crystal, space group, system, method, remark, result
"InGaZnO₄ (amorphous, low density, 5.24 g/cm³)", -, "Ga atom (bonded to 4 O at 1.82 to 1.89 Å) (the highest in coupling of 3 such), quenched sample no. 7, free of defects", LAK on r²SCAN geometries, such values missed their lab check; a learned potential made the glass, C_Q(⁷¹Ga) 34.2 MHz
"hydroxylated (101) surface of α-cristobalite SiO₂, 4.9 OH nm⁻², all single silanols", -, "reaction O-MoCl4* + H2 → O-MoHCl3* + HCl (co-reactant's ligand exchange; following O-H* + MoCl5 → O-MoCl4* + HCl; the grafted Mo is bonded to one O of the surface), 1.63 nm² supercell", r²SCAN+rVV10, this method missed its lab check on barriers, forward reaction barrier from the adsorbed state 0.91 eV; apparent activation energy (TS relative to the separated reactants) 0.84 eV; backward barrier from the adsorbed products 0.28 eV; overall energy barrier including desorption (largest rise from any state to a later one) 0.99 eV
monoclinic HfO2, P21/c, "interstitial Au, net spin 1 μB at charge +2 and 0 μB at charge +1", DD-r²SCAN, "one charge is never the lowest (negative U); other motions may carry the capture; one vibration describes it poorly; such barriers missed their lab check, and real ones can be far lower", "nonradiative electron capture barrier in the Marcus approximation, charge state +2 before capture 0.65 eV"
clean Ru(0001) surface, -, "bis(cyclopentadienyl)ruthenium adsorbed on a full inhibitor layer of ethanol (bound by EtOH → C2H5O* + ½ H2; 5.7 per nm²), less one molecule per cell,, surface cell area 1.57 nm²", transition-state theory on r²SCAN+rVV10, not checked against measurements; with estimated vibrations, "Arrhenius E_des for intact molecular desorption at 250 °C 0.55 eV; log10 A (s⁻¹), molecular desorption, 250 °C 16.3; log10 k_des (k_des in s⁻¹) for desorption of the intact molecule at 150 °C 9.7; log10 k_des (k_des in s⁻¹) for desorption of the intact molecule at 250 °C 11.0; log10 k_des (k_des in s⁻¹) for desorption of the intact molecule at 350 °C 11.8"
clean Mo(110) surface, -, "surface Mo atom (bonded to 10 Mo, and to C of the adsorbate; 0.1 Å above the adsorbate-free surface's top heavy atom) beside the adsorbed product of the step OMe* → H2C=O* + H* (earlier: OMe is adsorbed alone), adsorbate coverage of 0.89 per nm²", RPBE ΔSCF on r²SCAN+rVV10 geometries, the product may have lower forms, "EB(Mo 3d5/2) (EF = 0, calibrated to one experimental line) 227.76 eV; binding energy offset of the molybdenum 3d5/2 photoemission peak from the substrate's own peak -0.14 eV"